Task: estimate the HSE06 hybrid DFT result for Pt3Ni5Ge3Si5 [Cm] (at p = 9 GPa).
Answer: DOS within ~0.4 eV of E_F 0.218 states/eV per atom

Task: estimate the r2SCAN meta-GGA result for MnW5 [Cmmm] (AFM, alternating (001) planes).
Answer: DOS within ~0.4 eV of E_F 0.704 states/eV per atom and maximum local spin moment 2.307 Bohr magnetons

Q: What does DFT (PBEsol) give for Ti2CN [P-3m1] (P-3m1 configuration, 100% heteroatomic pairs)?
A: The DOS within ~0.4 eV of E_F is 0.417 states/eV per atom and the energy measured from that of the P-3m1 ordering with an unlike-pair fraction of 33% is 14.74 meV atom⁻¹.

Task: estimate the r2SCAN meta-GGA result for ZrTiIr4Cu2 [P4/mmm] (at 6 GPa).
Answer: DOS within ~0.4 eV of E_F 0.695 states/eV per atom

Task: estimate the r2SCAN meta-GGA result for PdPbS [Pca21].
Answer: DOS within ~0.4 eV of E_F 0.259 states/eV per atom, Voigt–Reuss–Hill shear modulus 34.62 GPa, Hill-averaged Young's modulus 92.24 GPa, ν_H 0.332, speed of sound (longitudinal, polycrystalline) 3.872 km s⁻¹ and isotropic aggregate V_S 1.940 km s⁻¹

Task: estimate the vdW-DF-C09 result for Ru2MoAl7Co [Cm].
Answer: DOS within ~0.4 eV of E_F 0.543 states/eV per atom, spin polarisation in the vicinity of the Fermi level -31.18 % and maximum local spin moment 1.102 Bohr magnetons

Q: What does r2SCAN meta-GGA give for MnAu8Cu2 [C2/m] ((100) in-plane biaxial strain of +0.75%)?
A: The DOS within ~0.4 eV of E_F is 0.292 states/eV per atom, the spin polarisation in the vicinity of the Fermi level is -3.66 %, the maximum local spin moment is 4.373 Bohr magnetons, the strain energy is 0.644 meV atom⁻¹ and the average in-plane stress (tensile positive) is 0.787 GPa.

Task: estimate the DFT (PBEsol) result for Cr3Pd7 [C2/m] (FM ordering).
Answer: DOS within ~0.4 eV of E_F 1.146 states/eV per atom, spin polarisation in the vicinity of the Fermi level 60.37 % and maximum local spin moment 2.914 Bohr magnetons

Task: estimate the MS-PBEl result for In3Al3PSb5 [Pmm2].
Answer: DOS within ~0.4 eV of E_F 0.392 states/eV per atom

Task: estimate the vdW-DF-C09 result for HfTaNb2S8 [C2/m] (+3% biaxial strain in the (100) plane, other dimensions held).
Answer: DOS within ~0.4 eV of E_F 0.441 states/eV per atom

Q: What does r2SCAN meta-GGA give for Nb2MoO6 [P3]?
A: The DOS within ~0.4 eV of E_F is 0.530 states/eV per atom and the energy measured from that of the P-31m ordering with an unlike-pair fraction of 67% is -57.89 meV atom⁻¹.

Q: What does WC give for Ni3Cu6Sn2Bi [P3m1]?
A: The DOS within ~0.4 eV of E_F is 0.415 states/eV per atom.

Task: estimate the DFT (PBEsol) result for Sr3CaAg8 [C2] (at 2 GPa).
Answer: DOS within ~0.4 eV of E_F 0.384 states/eV per atom

Task: estimate the SOGGA result for Fe12GaGe3 [Imm2] (treated as non-magnetic).
Answer: DOS within ~0.4 eV of E_F 1.987 states/eV per atom

Q: What does r2SCAN meta-GGA give for Al2TaC2 [C2/m] (C2/m order)?
A: The DOS within ~0.4 eV of E_F is 0.277 states/eV per atom and the energy relative to the ordered C2/c structure is 5.166 meV atom⁻¹.

Q: What does r2SCAN meta-GGA give for TiAlB4 [P6/mmm] ((11-20) in-plane biaxial strain of +3%, no out-of-plane cell relaxation)?
A: The DOS within ~0.4 eV of E_F is 0.203 states/eV per atom, the strain energy is 25.59 meV atom⁻¹ and the average in-plane stress (tensile positive) is 15.19 GPa.

Task: estimate the DFT (PBEsol) result for Sr4Ru2CoNiSi4 [C2].
Answer: DOS within ~0.4 eV of E_F 0.646 states/eV per atom and energy relative to the ordered I-42m structure 4.759 meV atom⁻¹

Task: estimate the r2SCAN meta-GGA result for PdSn3P4 [Pc].
Answer: DOS within ~0.4 eV of E_F 0.248 states/eV per atom and energy relative to the ordered I-42m structure 50.42 meV atom⁻¹

Q: What does r2SCAN meta-GGA give for Au12Zn3Cu [Im-3m] (remark: doubtful: the k-mesh, or the interpolation on it, may be too coarse)?
A: The DOS within ~0.4 eV of E_F is 0.312 states/eV per atom.

Q: What does r2SCAN meta-GGA give for NiCoSi4 [R-3m] (lattice fixed to that of IrCoSi4)?
A: The DOS within ~0.4 eV of E_F is 0.229 states/eV per atom.

Task: estimate the DFT-LDA result for Ti2Ir2CoCuAl2 [P-4m2] (spiral magnetic structure, 120° turn angle).
Answer: DOS within ~0.4 eV of E_F 0.643 states/eV per atom, maximum local spin moment 0.742 Bohr magnetons and energy relative to the state initialized with parallel spins 9.227 meV per Co atom

Q: What does HSE06 hybrid DFT give for NbTiPt2S8 [C2/m]?
A: The DOS within ~0.4 eV of E_F is 0.211 states/eV per atom.

Q: What does DFT-LDA give for Cd4Sn2S3Se3 [Cm]?
A: The DOS within ~0.4 eV of E_F is 0.151 states/eV per atom.

Q: What does rVV10 give for FeSnPb2O6 [R-3] (R-3 configuration, 100% heteroatomic pairs)?
A: The DOS within ~0.4 eV of E_F is 0.365 states/eV per atom, the spin polarisation in the vicinity of the Fermi level is -96.15 % and the maximum local spin moment is 1.619 Bohr magnetons.